First-principles data

Task: estimate the r2SCAN+rVV10 result for NH4Li(H2PO4)2 (space group P21/c).
Answer: C46 -4.3 GPa

Q: What does r²SCAN give for LaY4Mg (space group No. 123)?
A: The plasma energy is 2.56 eV, the r.m.s. Fermi speed is 3.02 ×10⁵ m/s, the ρλ is 23.5 ×10⁻¹⁶ Ω m², the min. plasma freq. is 1.37 eV, the ħω_p (max) is 2.99 eV and the figure of merit ρλ along the optimal transport axis is 17.3 ×10⁻¹⁶ Ω m².